Calculated properties

1. gas-phase dissociative electron attachment e⁻ + BH2(OMe) → BH(OMe) + H⁻: PBE0-D3(BJ)//ωB97X-D3(BJ) (remark: not checked against measurements) thermochemical threshold at 0 K 3.67 eV
2. reaction CF2=CH(g) + e⁻ → CF2C⁻(g) + H(g), parent molecule: 2,2-difluorovinyl radical: B2GP-PLYP-D3(BJ)//ωB97X-D3(BJ) (remark: not checked against measurements) thermochemical threshold at 0 K 2.06 eV
3. gas-phase EI fragmentation AlH2(PH3) + e⁻ → [AlH(PH3)]⁺ + H + 2e⁻: PBE0-D3(BJ)//ωB97X-D3(BJ) (remark: not checked against measurements) thermochemical threshold at 0 K 9.27 eV
4. Br⁻ formation from gaseous BHBr by electron-induced ion-pair dissociation, leaving BH⁺: PBE0-D3(BJ)//ωB97X-D3(BJ) (remark: not checked against measurements) thermochemical threshold at 0 K 10.27 eV
5. the gas-phase dissociative ionization e⁻ + WCl2Br3 → WCl2Br2⁺ + Br + 2 e⁻: B2GP-PLYP-D3(BJ)//ωB97X-D3(BJ) (remark: not checked against measurements) thermochemical threshold at 0 K 10.06 eV
6. gas-phase dissociative electron attachment e⁻ + ZrCl(OEt) → ZrCl + OEt⁻: CCSD(T)//ωB97X-D3(BJ) (remark: not checked against measurements; a ground state's spin is unsure) thermochemical threshold at 0 K 3.80 eV
7. the gas-phase dissociative electron attachment e⁻ + AsF2Cl → AsFCl⁻ + F: ωB97M-V//ωB97X-D3(BJ) (remark: not checked against measurements) thermochemical threshold at 0 K 3.26 eV
8. gas-phase dissociative ionization e⁻ + Se(SiMe3)F → Se(SiMe3)⁺ + F + 2 e⁻: ωB97M-V//ωB97X-D3(BJ) (remark: not checked against measurements) thermochemical threshold at 0 K 11.74 eV
9. gas-phase dissociative ionization e⁻ + TiMeF → TiMe⁺ + F + 2 e⁻: B2GP-PLYP-D3(BJ)//ωB97X-D3(BJ) (remark: not checked against measurements) thermochemical threshold at 0 K 12.73 eV
10. gas-phase electron-impact dissociative ionization e + Mo(CO)(N2) → Mo(CO)⁺ + N2 + 2e: CCSD(T)//ωB97X-D3(BJ) (remark: not checked against measurements; a ground state's spin is unsure) thermochemical threshold at 0 K 6.99 eV
11. the gas-phase ion-pair formation e⁻ + CH2=CMeCOOMe → CH3OC(O)CCH2⁺ (rearranged) + CH3⁻ + e⁻, parent molecule: methyl methacrylate: CCSD(T)//ωB97X-D3(BJ) (remark: not checked against measurements) thermochemical threshold at 0 K 12.47 eV
12. F⁻ production by DEA to gas-phase WF(OH) with W(OH) as the neutral fragment: CCSD(T)//ωB97X-D3(BJ) (remark: not checked against measurements; a ground state's spin is unsure) thermochemical threshold at 0 K 2.94 eV
13. gas-phase ion-pair formation e⁻ + SiHMeCl2 → SiMeCl2⁺ + H⁻ + e⁻: PBE0-D3(BJ)//ωB97X-D3(BJ) (remark: not checked against measurements) thermochemical threshold at 0 K 10.45 eV
14. the gas-phase dissociative ionization e⁻ + Al(SiMe3)Cl2 → AlCl2 + SiMe3⁺ + 2 e⁻: ωB97M-V//ωB97X-D3(BJ) (remark: not checked against measurements) thermochemical threshold at 0 K 9.22 eV
15. dissociative electron capture by gaseous WO2(NH2)2 to form the WO2(NH2)⁻ anion and neutral NH2: CCSD(T)//ωB97X-D3(BJ) (remark: not checked against measurements) thermochemical threshold at 0 K 2.36 eV
16. gas-phase dissociative electron attachment e⁻ + InMe3(CO) → InMe2(CO)⁻ + CH3: CCSD(T)//ωB97X-D3(BJ) (remark: not checked against measurements) thermochemical threshold at 0 K 1.53 eV